First-principles data

| formula | symmetry | system | functional | result | measured |
|---|---|---|---|---|---|
| Zr$_{2}$Ti$_{2}$CN | Cmmm | - | DFT-r2SCAN | lattice constant a 7.726 angstrom; cell parameter along the b axis 7.010 angstrom; c 3.232 angstrom; crystallographic density D$_{x}$ 5.772 g/cm^3; mean NN distance 2.164 angstrom; average bond length from Zr to its 3 closest atoms 2.269 angstrom | - |
| Ti$_{3}$S$_{2}$Se$_{4}$ | P3m1 | - | r²SCAN+D3(BJ) | lattice constant a 3.489 angstrom; c 17.85 angstrom; crystallographic density D$_{x}$ 4.621 g/cm^3; mean NN distance 2.486 angstrom; smallest first-neighbour distance of selenium 2.534 angstrom; longest Se–neighbour distance in the first coordination sphere 2.561 angstrom | - |
| TiTaCo$_{2}$Si$_{2}$ | Amm2 | (010) biaxial strain, ε = -1.2% | DFT-r2SCAN | lattice constant a 3.781 angstrom; cell parameter along the b axis 3.269 angstrom; c 12.51 angstrom; crystallographic density D$_{x}$ 8.652 g/cm^3; mean NN distance 2.441 angstrom; smallest first-neighbour distance of cobalt 2.384 angstrom | - |
| CuSnBi | P6$_{3}$mc | at p = 1 GPa | DFT-r2SCAN | lattice constant a 4.317 angstrom; c 9.033 angstrom; crystallographic density D$_{x}$ 8.911 g/cm^3; mean NN distance 2.701 angstrom; smallest first-neighbour distance of copper 2.645 angstrom; longest Cu–neighbour distance in the first coordination sphere 3.212 angstrom | - |
| CoNiCuAl$_{3}$ | P3m1 | (11$\bar{2}$0) biaxial strain, ε = +0.8% | DFT-r2SCAN | lattice constant a 4.080 angstrom; c 5.058 angstrom; crystallographic density D$_{x}$ 6.007 g/cm^3; mean NN distance 2.466 angstrom; smallest first-neighbour distance of cobalt 2.482 angstrom; longest Co–neighbour distance in the first coordination sphere 2.885 angstrom | - |
| CdHgZn$_{2}$S$_{4}$ | Cm | -0.75% uniaxial strain parallel to [010] | DFT-r2SCAN | lattice constant a 14.71 angstrom; cell parameter along the b axis 3.934 angstrom; c 6.970 angstrom; crystallographic density D$_{x}$ 5.299 g/cm^3; mean NN distance 2.389 angstrom; smallest first-neighbour distance of sulfur 2.321 angstrom | - |
| TiSiC2 | R3m | - | DFT-PBEsol | lattice constant a 3.170 angstrom; c 15.99 angstrom; crystallographic density D$_{x}$ 3.580 g/cm^3; mean NN distance 1.928 angstrom; smallest first-neighbour distance of silicon 1.901 angstrom; longest Si–neighbour distance in the first coordination sphere 1.919 angstrom | - |
| Mg$_{3}$ZnO$_{4}$ | C2/m | at p = 6 GPa | DFT-r2SCAN | lattice constant a 9.778 angstrom; cell parameter along the b axis 2.952 angstrom; c 5.108 angstrom; crystallographic density D$_{x}$ 4.628 g/cm^3; mean NN distance 2.076 angstrom; smallest first-neighbour distance of magnesium 2.068 angstrom | - |
| Si$_{3}$GeC$_{6}$ | Cm | - | DFT-HSE06 | lattice constant a 15.62 angstrom; cell parameter along the b axis 3.027 angstrom; c 4.410 angstrom; crystallographic density D$_{x}$ 3.798 g/cm^3; mean NN distance 1.731 angstrom; angle between the a and c axes of the conventional cell 106.3 deg | - |
| MgZn2S3 | Cmc21 | - | DFT-r2SCAN | lattice constant a 11.64 angstrom; cell parameter along the b axis 6.722 angstrom; c 6.318 angstrom; crystallographic density D$_{x}$ 3.375 g/cm^3; mean NN distance 2.356 angstrom | - |
| Nb$_{2}$Pd$_{3}$ | Immm | - | DFT-r2SCAN | lattice constant a 2.792 angstrom; cell parameter along the b axis 3.996 angstrom; c 14.21 angstrom; crystallographic density D$_{x}$ 10.58 g/cm^3; mean NN distance 2.771 angstrom | - |
| GeSe | R$\bar{3}$m | - | r²SCAN+rVV10 | lattice constant a 3.758 angstrom; c 23.30 angstrom; crystallographic density D$_{x}$ 5.301 g/cm^3; mean NN distance 2.547 angstrom; average bond length from Se to its 3 closest atoms 2.547 angstrom | GeSe (orthorhombic, Pnma): density = 5.6 g/cm³ (298 K) |